First-principles data

At the DFT (r2SCAN) level, Ni2Ge [C2/m] shows an E_form of -0.19 eV per atom. When Ni2Ge (Pnma) is measured, the formation enthalpy is -111 kJ/mol. At the DFT (r2SCAN) level, CaPt12Zn3 [Im-3m] shows a magnetic moment per atom of 0.00 μB per atom. According to RPBE, the (001) surface of Cu3Ga [Pmmn] (slab: large) (remark: relaxed again to a volume 8% larger than its try's) has a DFT (RPBE) adsorption energy for H* of -0.05 eV, an adsorption energy of CH3 calculated with the RPBE functional of 1.11 eV and a RPBE adsorption energy difference ΔE_H − ΔE_CH3 of -1.16 eV. At the DFT (r2SCAN) level, VAgAl [P4/nmm] shows a ρ_calc of 6.79 g/cm^3, an energy of cohesion of 3.88 eV per atom and a density of states at the Fermi level of 0.41 per eV per atom.